Compound & Space group & Theory & Remark & Energy of formation [eV per atom] \\
\hline
hexagonal Mg$_2$PdAl & P6$_3$/mmc & TPSS & - & -0.45 \\
Mn3FePb2F12 & C2 & r2SCAN+rVV10 & - & -2.68 \\
orthorhombic NaMnSnO$_4$ & Cmcm & PBE+U & - & -1.87 \\
monoclinic C$_2$H$_2$Cl$_4$ & P2$_1$/c & rMS-RPBEl & doubtful: it includes the strain energy of another functional's geometry & -0.15 \\